DFT results

formula  system  functional  remark  NQCC C_Q for ¹⁷O [MHz]  asymmetry η_Q of the quadrupole coupling tensor
InGaZnO4 in a low-density amorphous state at 5.53 g/cm³  O atom (bonded to 2 In and 1 Ga at 1.84 to 2.12 Å), pristine structure from quench run 5  r²SCAN  such values missed their lab check; a learned potential made the glass  4.91  0.53